DFT results

formula & space group & case & method & remark & result \\
\hline
B1 S3 Sc4(201) & Cmmm & Sc-terminated, with Sc$_2$BS$_3$ beneath & DFT-r2SCAN & - & work function Φ 3.3 eV \\
C & Fd-3m & Al migration by the interstitial mechanism, diamond-cubic, charge +3 & DFT-r2SCAN & - & 3D migration barrier 1.84 eV \\
rock salt lithium fluoride & - & F diffusion via vacancies, q=+1 & DFT-r2SCAN & - & migration barrier for a nearest-neighbor hop of 2.82 Å 0.84 eV \\
Mg1 N5 O2 P3 Sr1(10-1) & P2$_1$/c & P-terminated, with 2 N, O, SrMgN, P$_2$O, 2 N, 2 N, P$_2$O, SrMgN, O, 2 N, P, P, 2 N, O, SrMgN and P$_2$O beneath & DFT-r2SCAN & - & height of occupied surface states above the valence-band maximum (VBM) 0.80 eV; surface LUMO depth below the bulk conduction band minimum 1.48 eV; azimuthally averaged tensile surface stress -1.0 N/m \\
AgCuAl2S4 & I-42m & S vacancy & r2SCAN with HSE06 band edges & - & transition level (0/2+) above E$_v$ 0.35 eV; transition level (0/2+) below E$_c$ 2.23 eV; acceptor level (-/0) above E$_v$ 1.74 eV; acceptor level (-/0) below E$_c$ 0.84 eV; double acceptor level (2-/-) above E$_v$ 2.51 eV; double acceptor level (2-/-) below E$_c$ 0.06 eV \\
IGZO (InGaZnO$_4$) & P2/m & Va$_{Zn}$–Si$_{Ga}$ pair, ordered alloy & PBE0 & - & binding energy for (Si$_{Ga}$–Va$_{Zn}$)$^{-}$ formed from Si$_{Ga}^{+}$ + Va$_{Zn}^{2-}$ (positive means attraction) 0.93 eV \\
o-hafnium oxide & Pca2$_1$ & point defect Br$_{O}$, 4a site, fractional coordinates 0.13, 0.43, 0.36, growth limit where the defect forms most readily & r2SCAN with HSE06 band edges & further charges may be stable & formation energy for E$_F$ in the middle of the band gap 2.55 eV \\
hexagonal lanthanum oxide & - & point defect Mo$_{La}$ & DFT-HSE06 & - & transition level (3+/4+) above E$_v$ 0.54 eV; transition level (3+/4+) below E$_c$ 4.74 eV; triple donor level (2+/3+) above E$_v$ 2.32 eV; triple donor level (2+/3+) below E$_c$ 2.96 eV; double donor level (+/2+) above E$_v$ 3.14 eV; double donor level (+/2+) below E$_c$ 2.13 eV \\
Ba1 Cu1 Se3 Y1 & Cmcm & point defect Va$_{Cu}$ & r2SCAN+rVV10 with HSE06 band edges & - & acceptor level (-/0) above E$_v$ 0.04 eV; acceptor level (-/0) below E$_c$ 1.74 eV \\
SbSe2 & C2/m & Cl on Se's site, site 4i at 0.35 0 0.4 & DFT-HSE06 & - & donor level (0/+) above E$_v$ 1.21 eV; donor level (0/+) below E$_c$ 0.00 eV \\
ordered ferroelectric Hf$_{0.5}$Zr$_{0.5}$O$_2$ & - & Zn interstitial migration, q=+2 & DFT-r2SCAN & this method missed its lab check & [1 0 0] migration barrier 1.59 eV \\
(V$_x$Nb$_{1-x}$)$_2$O$_5$ (x = 0.375) & C2/c & configurationally random alloy & DFT-r2SCAN & - & volume 11 Å³ per atom \\